pristine W(110), tetrakis(ethylmethylamido)hafnium adsorbed on a full inhibitor layer of butylphosphonic acid (bound by BuPO3H2 → PC4H10O3* + ½ H2; 5.4 per nm²), less one molecule per cell,, lateral cell area: 1.48 nm² by transition-state theory on optB88-vdW//r²SCAN+rVV10 (remark: not checked against measurements; the reference layer relaxed to a lower form; with estimated vibrations) -> base-10 logarithm of the rate constant for desorption of the intact molecule in s⁻¹ at 150 °C 10.2, base-10 logarithm of the rate constant for desorption of the intact molecule in s⁻¹ at 250 °C 12.2
NbC (Fm-3m), Al substituting for Nb by r2SCAN meta-GGA (remark: not checked against measurements) -> solution energy of Al relative to bulk Al and bulk Nb 1.84 eV
TaI4 (P-1) by RPBE//rev-vdW-DF2 (remark: not checked against measurements) -> E_f (from solid Ta and I₂ gas) -0.45 eV/atom
defect-pyrochlore NaTaO3, stress-free, space group Fd-3m by r²SCAN+rVV10 (remark: not checked against measurements; the defect-pyrochlore cell's phonons weren't tested) -> length of the shortest cell axis 10.378 Å, intermediate lattice parameter 10.378 Å, largest lattice constant 10.378 Å, unit-cell volume per formula unit (V/Z) 69.87 Å³, maximum atomic displacement from ideal positions 0.05 Å
amorphous In-Ga-Zn oxide (In:Ga:Zn = 4:1:1), In atom (bonded to 5 O; 3.48 Å from the defect) at an O vacancy (charge +2; the missing O was bonded to 3 In and 1 Ga; nearest metals Ga at 2.1 Å, In at 2.5 Å, In at 2.5 Å, In at 2.6 Å and Zn at 2.8 Å) by LAK on r²SCAN geometries (remark: such values missed their lab check, which had only other elements; a learned potential made the glass; the sign means little, as η is near 1) -> indium-115 quadrupolar coupling C_Q -191 MHz
freestanding SnO monolayer with two adjacent O vacancies in the same O plane by r²SCAN+rVV10 (remark: such values missed their lab check) -> charge-state transition level (−/2−) referenced to the VBM 3.03 eV, charge-state transition level (−/2−) under the CBM 0.39 eV, ε(-1/-2) − E_vac -2.83 eV
B in place of one Al atom 4.2 Å below the Al/Ni-terminated NiAl(110) surface by RPBE on rescaled rev-vdW-DF2 geometries (remark: the same calculation in rev-vdW-DF2 missed its lab check on pure metals) -> substitution energy of B for Al (B referenced to gas-phase BH3 minus 3/2 H2, Al to solid Al) 1.31 eV
reaction GaF3(g) + Si2H6(g) → Ga(SiH3)F2(g) + SiH3F(g) by ωB97X-D3(BJ) -> entropy of the singlet transition state relative to the separated reactants at 298 K and 1 bar -158.5 J/(mol K), ZPE contribution to ΔH‡ relative to the separated reactants on the singlet surface 7.3 kJ mol⁻¹
Cl-terminated Si(001)-(2×1), reaction GeCl2(g) + Cl* → GeCl3* (insertion in a surface bond) at a surface Ge atom next to Si, periodic cell with a 2.36 nm² cross section by r²SCAN+rVV10 (remark: its k-points omit Γ, so the gap may be too wide) -> theoretical thin-slab Eg including surface states prior to reaction 1.85 eV, theoretical band gap Eg of the thin slab with surface states at the transition-state geometry 1.57 eV, theoretical post-reaction bandgap of the thin slab with surface states included and the products still adsorbed 1.85 eV
periclase (MgO), F_i migration, path: the lowest for long-range travel, charge -1 by DFT (PBEsol) (remark: not checked against measurements) -> lowest eigenvalue of the saddle-point elastic dipole tensor relative to the orientation-averaged ground state (positive for lattice expansion) -13.0 eV, middle eigenvalue of ΔP = P_saddle − ⟨P_ground state⟩, with ⟨ ⟩ the average over orientations (positive for lattice expansion) 5.2 eV, largest principal value of the saddle-point elastic dipole tensor relative to the orientationally averaged ground-state dipole tensor (positive for lattice expansion) 14.2 eV
amorphous HfO2 surface with an F coverage of 6.7 nm⁻², reaction Hf* + 4 F* + Ga(NMe2)3(g) → Hf vacancy + HfF3(NMe2)(g) + GaF(NMe2)2(g) at a top Hf atom (originally bonded to 5 F and 1 O), lateral cell area of 1.19 nm² by ωB97M-V//r²SCAN+rVV10 (remark: r2SCAN+rVV10 missed its lab check on which materials etch; one patch of a glass that a learned potential made; the surface is metastable, as it has a lower form) -> energy change of the overall reaction per etched atom 4.89 eV
TiCl4 on unpassivated, bare Co(0001), non-dissociative adsorption, θ = 1.19 nm⁻² by vdW-DF2 -> shortest Ti-Co bond length between adsorbate and surface 2.18 Å